gas-phase reaction MoO2F2 + H2 → MoO2HF + HF / transition-state theory on ωB97M(2)//PBE0-D3(BJ) (remark: not checked against measurements) / log10 of the effective first-order rate constant in s⁻¹ for 100 Pa of coreactant at 200 °C -13.5 / log10 of the effective first-order rate constant in s⁻¹ for 100 Pa of coreactant at 300 °C -10.4 / log10 of the effective first-order rate constant in s⁻¹ for 100 Pa of coreactant at 400 °C -8.3
originally adsorbate-free Si(100) with buckled dimer rows in p(2×2) order, with 8.5 F nm⁻² added by adsorption, reaction F(g) → F(surface), 1.18 nm² surface cell / rev-vdW-DF2//r²SCAN+rVV10 (remark: r2SCAN+rVV10 missed its lab check on metals; a rebuilt layer, which a real surface needn't reach) / mean energy change of the reaction on going from zero to this coverage -5.65 eV
SiOC(CH3)(CHC(CH3)(O)) surface species on Ir(211) / optB88-vdW//rev-vdW-DF2 (remark: the same calculation in rev-vdW-DF2 missed its lab check) / energy of formation from CH4(g), H2O(g), SiH4(g) and H2(g) 0.64 eV
an isolated pair of neutral Y and Au atoms, lowest electronic state found, relative to the separate atoms / scalar-relativistic r²SCAN (remark: not checked against measurements) / energy relative to the separated atoms at R = 0.35 Å 10405.2 eV / energy relative to the separated atoms at R = 0.4 Å 7167.7 eV / energy relative to the separated atoms at R = 0.45 Å 5026.4 eV / energy relative to the separated atoms at R = 0.5 Å 3566.8 eV / energy relative to the separated atoms at R = 0.6 Å 1927.2 eV / energy relative to the separated atoms at R = 0.7 Å 1122.0 eV
HfO2/SiO2 on (001) Si0.75Ge0.25 coherently strained to silicon, O atom (bonded to 1 Si at 1.59 Å and 1 Hf at 2.01 Å with an angle of 160°; 0.1 Å into the amorphous HfO2 from the SiO2/HfO2 interface nearest the channel's lower face) in a stack / PBEsol ΔSCF on HSE06 geometries (remark: atoms' shifts narrowly missed their lab check; one small model of the interface; the alloy is an ordered stand-in; includes this model's interface dipole) / O 1s core-level shift (CLS) from the average BE inside the amorphous SiO2 covering the channel's upper face -0.96 eV / initial-state O 1s CLS vs. the mean line inside a-SiO2 on the upper channel face -0.41 eV / core-hole screening component of the oxygen 1s XPS shift from the mean peak position inside the amorphous SiO2 covering the channel's top face -0.55 eV
C1 Si1 in #186, 1/3[-1100](0001) slip, 4H stacking, glide set, equibiaxially stretched by 2% in the plane / LDA on r²SCAN geometries (remark: not checked against measurements) / unstable stacking-fault energy, relaxed only along the normal 2771 mJ/m² / γ-surface energy at the full slip vector, atoms relaxed only perpendicular to the slip plane 19.8 mJ/m²
fluorinated rutile TiO2(110), with 5.2 terminal F and 5.2 bridging F per nm², band of the skeletal bend at Ti bonded to two F and four O (mixed with the symmetric Ti-F stretch of F bonded to two Ti; motion of the slab's own bonds; 3 modes per cell), cell area 1.1 nm² / PBEsol (remark: not checked against measurements; one of several forms of this termination; less sure, as it couples to atoms that were held) / absolute IR intensity A per cell (E-field perpendicular to the surface) 63 km/mol
interstitial O2 in amorphous InGaZnO_x (In:Ga:Zn = 1:4:1), net charge 0, triplet molecular O2, not bound to a metal through either O / r2SCAN (remark: a learned potential made the glass) / interatomic distance in the O–O bond 1.212 Å / highest harmonic vibrational frequency of the defect atoms (host fixed) 1532 cm⁻¹ / average Bader effective charge of the O in question -0.07 e
Co2 Hf1 Si2 in #139, at the r2SCAN equilibrium geometry / PBEsol + Boltzmann transport with a constant mean free path (remark: not checked against measurements) / [ρ(B) − ρ(0)]/ρ(0) (orbital, B ⊥ J, mean of three axes, Bλ = 100 T nm) 0.91 % / [ρ(B) − ρ(0)]/ρ(0) (orbital, B ⊥ J, mean of three axes, Bλ = 1000 T nm) 30 % / orbital LMR at B × MFP = 100 T nm (mean of three axes) 0.39 % / orbital LMR at B × MFP = 1000 T nm (mean of three axes) 9.1 %
the product complex of the gas-phase protolysis Ir(acac)(CO)2 + HCl → IrCl(CO)2 + Hacac, singlet; Hacac: acetylacetone (enol), acac: acetylacetonate / ωB97X-D3(BJ) / S − S(separated reactants) at 298 K and 1 bar -125.5 J/(mol K) / Hirshfeld fragment charge (first reactant) 0.16 e
non-crystalline Al2O3 carrying 7.2 OH per nm² of surface, surface Al atom (bonded to 5 O, and to F of the adsorbate; 1.9 Å below the adsorbate-free surface's top heavy atom) beside intact adsorbed HfF4, at a coverage of 0.90/nm² / HSE06 ΔSCF on r²SCAN+rVV10 geometries (remark: its lab check passed, but had no case like this; one small patch, and a learned potential made the glass; the surface is metastable, as it has a lower form; its calibration, in a metal, may not carry over; a bond of the surface opens) / Al 2p3/2 binding energy (referenced to the vacuum level of the adsorbate-free surface, calibrated to one measured line) 79.84 eV
bare ruthenium(0001), reaction HfCl4 → HfCl3* + Cl* at a full inhibitor layer of butanal (bound by butanal → C4H7O* + ½ H2; 3.8 per nm²), less one molecule per cell,, 1.57 nm² supercell / optB88-vdW//r²SCAN+rVV10 (remark: not checked against measurements; from a constrained structure, not a true saddle; the inhibitors move aside, over an unknown barrier) / transition-state energy relative to the separated reactants -1.93 eV / E_a from the adsorbed state 0.16 eV / E_TS(inhibited) − E_TS(uninhibited), each at its best site 0.32 eV
reaction Fe(CO)3(NH3)(g) + e⁻ → Fe(CO)3⁻(g) + NH3(g) / PBE0-D3(BJ)//ωB97X-D3(BJ) (remark: not checked against measurements; a ground state's spin is unsure) / thermodynamic threshold energy at 0 K -0.34 eV
bimolecular surface reaction of MoOCl4 and BH2 adsorbates to MoOCl3 and BH2Cl adsorbates on the (110) face of molybdenum / r²SCAN+rVV10//rev-vdW-DF2 (remark: this method puts whole depositions too far uphill) / reaction energy for separately adsorbed reactants and products -0.06 eV
atomic Br adsorbed on hydroxylated monoclinic ZrO2(-111), with 4.5 bridging OH per nm², surface coverage 0.75 /nm² / rev-vdW-DF2//r²SCAN+rVV10 (remark: not checked against measurements) / electronic adsorption energy ΔE_ads, exothermic negative -1.12 eV / adsorption energy relative to ½ Br2 0.12 eV
(Al, Nb) co-doped SrHfO3 perovskite (1 Al and 1 Nb on Hf sites per 8 f.u.), lowest arrangement found, stress-free, space group P-1, pseudocubic axes a ≤ b ≤ c, single domain at 0 K and fixed strain / LDA (remark: the same calculation in r2SCAN+rVV10 missed its lab check) / mean static dielectric constant ε_0 38.9 / static dielectric constant along a 36.9 / static dielectric constant along b 40.5 / ε_c(0) 39.4
SiH3 adsorbate on the Si termination of TiSi(210) (axis convention b < c < a) / rev-vdW-DF2 / shortest Si-Si bond length at the adsorbate/surface interface 2.33 Å / shortest Si-Ti distance (adsorbate Si, surface Ti) 2.62 Å / shortest H-Ti distance (adsorbate H, surface Ti) 1.95 Å / largest Si-H bond length inside the adsorbate 1.59 Å
reaction Al(iPr-amd)Cl* → Al(iPr-amd)* + Cl* on Al-terminated θ-CuAl2(001), iPr-amd: N,N'-diisopropylacetamidinate / harmonic transition-state theory on optB88-vdW//rev-vdW-DF2 (remark: the same calculation in rev-vdW-DF2 missed its lab check on barriers) / log10 of the rate constant of the forward reaction in s⁻¹ at 200 °C 8.5 / log10 of the rate constant of the forward reaction in s⁻¹ at 300 °C 9.5 / log10 of the rate constant of the forward reaction in s⁻¹ at 400 °C 10.1 / log10 of the reverse rate constant in s⁻¹ at 300 °C, per site at unit coverages 13.1
Cu2 Hf1 In1 in #225 / r²SCAN with spin–orbit coupling + Boltzmann transport (remark: the same calculation in r2SCAN missed its lab check) / electron-phonon resistivity ρ_e-ph at T = 295 K 13.1 μΩ cm / electron-phonon resistivity ρ_e-ph at T = 373 K 16.7 μΩ cm / electron-phonon resistivity ρ_e-ph at T = 673 K 30.2 μΩ cm
non-crystalline Ta2O5 with 4.7 surface OH groups per square nanometer, (ethylcyclopentadienyl)(pyrrolyl)ruthenium adsorbed, 1.27 nm² supercell / ωB97M-V//r²SCAN+rVV10 (remark: not checked against measurements; one patch of a glass that a learned potential made; the slab has a lower form) / energy of molecular adsorption, with negative values meaning bound -2.09 eV
gas-phase reaction CdCl2 → CdCl + Cl / a collision-limit estimate on CCSD(T)//PBE0-D3(BJ) (remark: not checked against measurements) / common logarithm of an upper bound on the high-pressure-limit rate constant in s⁻¹ at 200 °C -24.2 / common logarithm of an upper bound on the high-pressure-limit rate constant in s⁻¹ at 300 °C -17.0 / common logarithm of an upper bound on the high-pressure-limit rate constant in s⁻¹ at 400 °C -11.9
an extra K atom in amorphous AlN, Fermi level at mid-gap / DD-PBE0 on r²SCAN geometries (remark: not checked against measurements; a learned potential made the glass) / minimum-energy charge state q 1 e
gaseous Zr(NH2)2, name: diamidozirconium / PBE0-D3(BJ)//ωB97X-D3(BJ) (remark: not checked against measurements; a ground state's spin is unsure; not a one-electron transition, so may not be a spectrum's first strong band) / vertical IE 6.08 eV
Mg1 O1, substitutional Ga on the Mg site (Ga_Mg), defect charge of +1 / r2SCAN / onsite force constant Φ_ii of the gallium atom along any direction 16.8 eV/Å²
Si-terminated hexagonal MoSi2(10-11) surface with a layer of adsorbed Cl atoms, surface cell area 1.07 nm² / rev-vdW-DF2 (remark: the surface itself rearranges) / work function Φ at 5.6 nm⁻² 5.46 eV / adsorbate Bader charge, averaged over the adlayer, at 5.6 adsorbates/nm² -0.69 e / work function Φ at 7.5 nm⁻² 5.46 eV / adsorbate Bader charge, averaged over the adlayer, at 7.5 adsorbates/nm² -0.68 e / work function Φ at 9.4 nm⁻² 5.36 eV / adsorbate Bader charge, averaged over the adlayer, at 9.4 adsorbates/nm² -0.69 e
bare NiAl(110), C atom (bonded to 2 H and O, and to Ni of the surface) of intact adsorbed HCHO, coverage 1.08 per nm² / r²SCAN ΔSCF on r²SCAN+rVV10 geometries (remark: not checked against measurements) / C 1s binding energy shift relative to C bonded to 2 H and O in gas-phase HCHO, with the work function of the adsorbate-free surface added -5.43 eV / initial-state part of the C 1s shift (relative to C bonded to 2 H and O in gaseous HCHO, after adding the adsorbate-free surface's work function) -0.82 eV / final-state (screening) part of the C 1s shift (relative to C bonded to 2 H and O in gaseous HCHO, after adding the adsorbate-free surface's work function) -4.61 eV
isolated neutral Cd–Sn diatomic system, lowest state found, referenced to the free atoms / scalar-relativistic r²SCAN (remark: not checked against measurements) / energy relative to the separated atoms at R = 0.8 Å 671.6 eV / energy relative to the separated atoms at R = 0.9 Å 423.9 eV / energy relative to the separated atoms at R = 1 Å 275.7 eV / energy relative to the separated atoms at R = 1.1 Å 181.0 eV / energy relative to the separated atoms at R = 1.2 Å 116.8 eV / energy relative to the separated atoms at R = 1.3 Å 75.33 eV
rutile TiO2 with 1 Ti replaced by Sn in a supercell of 8 formula units, (110) film, -2% epitaxial strain, C2/m structure / HSE06 on r²SCAN+rVV10 geometries (remark: not checked against measurements) / calculated band gap 3.60 eV
phenol adsorbed on bare cubic TaN(100), distorted, coverage 0.65 × 10¹⁴ cm⁻², molecular state / vdW-DF2 (remark: the thin slab distorts; the surface is metastable, as it has a lower form) / shortest adsorbate–surface C–Ta distance 2.35 Å
amorphous InGaZnO4, O atom (bonded to 1 In and 2 Ga; 3.26 Å from the defect) at interstitial H (charge +1; as a hydroxyl; nearest metals Ga at 2.5 Å, In at 2.6 Å, In at 2.8 Å, Zn at 2.8 Å and Ga at 2.8 Å) / r2SCAN (remark: not checked against measurements; a learned potential made the glass; without the cell's charged background, about 0.2 eV higher per unit of positive charge; with the core hole its sign may differ) / O 1s binding energy shift without final-state effects, relative to the O average in the defect-free film 0.21 eV / O 1s binding energy shift in the initial-state approximation, relative to the same atom without the defect 0.02 eV
glassy Al3O3N, reaction Al-N + H2O → Al-OH + H-N of one molecule with one Al-N bond, lowest value found among bonds of this type / PBE0-D3(BJ) on r²SCAN+rVV10 geometries (remark: barely checked against measurements; a learned potential made the glass; probably about 0.2 eV too low, to judge by coupled cluster on molecules; the search is unsure in glasses with a metal; the molecule may have easier ways to react) / E(TS) − E(free molecule) − E(empty glass) 0.36 eV
gaseous Zr(CH2SiMe3)Cl3 / PBE0-D3(BJ) / dipole moment 2.19 D / energy of the highest occupied molecular orbital -7.96 eV / calculated HOMO-LUMO energy gap 5.83 eV / zero point energy 367.2 kJ mol⁻¹ / entropy at 298 K and standard pressure 538 J/(mol K) / harmonic vibrational frequency of the most intense IR band 915 cm⁻¹